| crystal | case | functional | remark | result |
|---|---|---|---|---|
| a-InGaZnO4 at a low density of 5.24 g/cm³ | O atom (bonded to 2 In and 2 Zn at 2.01 to 2.20 Å), pristine structure from quench run 4 | HSE06 on r2SCAN geometries | such values missed their lab check; a learned potential made the glass | quadrupole coupling C_Q of ¹⁷O 3.15 MHz |
| amorphous multicomponent oxide with In, Ga and Zn cations in a mole ratio of 1:3:2 | O atom (bonded to 2 Ga and 1 Zn; 3.11 Å from the defect) at an O vacancy (charge 0; the missing O was bonded to 3 Ga; nearest metals Ga at 1.4 Å, Ga at 1.6 Å, Ga at 3.3 Å, Zn at 3.3 Å and Zn at 3.3 Å) | r²SCAN | such values missed their lab check; a learned potential made the glass | quadrupole coupling C_Q of ¹⁷O 4.00 MHz; field-gradient asymmetry η 0.52 |
| amorphous multicomponent oxide with In, Ga and Zn cations in a mole ratio of 1:3:6 | O atom (bonded to 1 In and 2 Zn at 1.86 to 2.16 Å), pristine structure from quench run 2 | r2SCAN with semicore states | such values missed their lab check; a learned potential made the glass | quadrupole coupling C_Q of ¹⁷O 3.59 MHz |
| amorphous In-Zn oxide (In:Zn = 1:1) | O atom (bonded to 2 In and 3 Zn; 3.11 Å from the defect) at interstitial H (charge -1; as H on metal; nearest metals Zn at 1.6 Å, Zn at 1.8 Å, In at 2.6 Å, In at 2.8 Å and Zn at 3.2 Å) | HSE06 on r2SCAN geometries | such values missed their lab check; a learned potential made the glass; usually not the lowest form at this charge; includes a lasting rearrangement of the glass | quadrupole coupling C_Q of ¹⁷O 1.73 MHz |
| a-Ga2O3 | O atom (bonded to 3 Ga; 3.60 Å from the defect) at interstitial H (charge +1; as a hydroxyl; nearest metals Ga at 2.5 Å, Ga at 2.6 Å, Ga at 2.9 Å, Ga at 3.0 Å and Ga at 3.3 Å) | HSE06 on r2SCAN geometries | such values missed their lab check; a learned potential made the glass | quadrupole coupling C_Q of ¹⁷O 5.00 MHz |
| amorphous multicomponent oxide with In, Ga and Zn cations in a mole ratio of 1:1:4 | O atom (bonded to 1 In, 1 Ga and 2 Zn; 3.11 Å from the defect) at an O vacancy holding one H (charge -1; as H on metal; the missing O was bonded to 1 In, 1 Ga and 1 Zn; nearest metals Ga at 2.0 Å, In at 2.1 Å, Zn at 2.4 Å, In at 3.2 Å and Zn at 3.5 Å) | LAK on r2SCAN geometries | such values missed their lab check; a learned potential made the glass; it may ionize in a larger cell; metals trap two of the electrons, and in HSE06 such forms are almost never as stable as charge +1 | quadrupole coupling C_Q of ¹⁷O 4.31 MHz |
| amorphous In-Zn oxide (In:Zn = 1:2) | O atom (bonded to 3 In; to 3 In and 1 Zn without the defect; 2.99 Å from the defect) at an O vacancy holding one H (charge -1; as H on metal; the missing O was bonded to 4 In; nearest metals In at 1.9 Å, In at 2.2 Å, In at 2.3 Å, In at 2.7 Å and Zn at 2.9 Å) | r²SCAN | such values missed their lab check; a learned potential made the glass; it may ionize in a larger cell; metals trap two of the electrons, and in HSE06 such forms are almost never as stable as charge +1 | quadrupole coupling C_Q of ¹⁷O 2.76 MHz; field-gradient asymmetry η 0.34 |
| amorphous multicomponent oxide with In, Ga and Zn cations in a mole ratio of 3:1:1 | O atom (bonded to 3 In; 3.43 Å from the defect) at interstitial H (charge -1; as a hydroxyl; nearest metals In at 2.5 Å, In at 2.6 Å, In at 2.7 Å, Zn at 2.8 Å and In at 2.8 Å) | HSE06 on r2SCAN geometries | such values missed their lab check; a learned potential made the glass; metals trap two of the electrons, and in HSE06 such forms are almost never as stable as charge +1; includes a lasting rearrangement of the glass | quadrupole coupling C_Q of ¹⁷O 5.33 MHz |